- t-ZrO2 (101) slab in vacuum (P42/nmc, 6 cation layers), 3.6 × 3.6 × 5.2 Å cell setting, bare surfaces, 1 Zr replaced by Be in the topmost cation layer and 1 O removed from the slab per 45 Å² cell: LDA on r²SCAN+rVV10 geometries (remark: the same calculation in r2SCAN+rVV10 missed its lab check; the doped film is only metastable with the dopants in the middle) Be segregation energy from the middle of the slab, negative values favourable -1.581 eV per Be
- vacuum-separated HfO2 (001) slab containing 6 cation layers and constructed from the monoclinic structure (space group P21/c), 2×1 cell, bare, 1 Be_Hf + 1 V_O per 53 Å² cell, dopants in the second cation layer: PBEsol on r²SCAN+rVV10 geometries (remark: the same calculation in r2SCAN+rVV10 missed its lab check; the doped film is only metastable with the dopants in the middle) Be segregation energy from the middle of the slab, negative values favourable -1.112 eV per Be